* largely disordered ReTl/ZrO2 stack, interfacial oxygen 2 nm⁻²: DFT (r2SCAN) (remark: a learned potential made the glass) vacuum work function of the separated metal slab 4.133 eV, unrelaxed W_sep 1.289 J/m2
* Ni3Si deposited on diamond(111): r²SCAN with HSE06 band edges (remark: this method failed its lab check) φ_Bn 4.80 eV, φ_Bp 0.50 eV
* RuO2 deposited on β-Ga2O3(010): r²SCAN with HSE06 band edges (remark: this method failed its lab check) φ_Bn 1.48 eV, φ_Bp 2.70 eV
* largely disordered Cd3Ni/ZrO2 stack, interfacial oxygen 4.5 nm⁻²: DFT (r2SCAN) (remark: a learned potential made the glass; this method failed its lab check) effective work function 4.613 eV
* orthorhombic ScAlN2(110) [wurtzite (10-10)]/trigonal BeF2(10-10) interface: r²SCAN+rVV10 with HSE06 band edges VBM of ScAlN2 relative to BeF2 4.86 eV, CBM of ScAlN2 relative to BeF2 -2.00 eV
* CoSi2 deposited on Si(111), with interfacial O: DFT (r2SCAN) interfacial energy -0.58 J/m2
* Bi(0001) on C(001) (diamond structure): r²SCAN+rVV10 (remark: this method failed its lab check) interfacial cleavage energy 0.83 J/m2, metal–substrate work of adhesion W_a (not exceeding 2σ_metal) 0.62 J/m2, angle of contact 0 °; vs experimental value: Bi on C (graphite): work of adhesion 0.095 J/m² (liquid metal, contact angle)
* Fm-3m ZrN(100) on Cmcm Gd3NbO7(010): r²SCAN+rVV10 with HSE06 band edges (remark: this method failed a lab check: a barrier's change between two metals on one substrate; 4f levels left out) φ_Bn 0.75 eV, φ_Bp 3.51 eV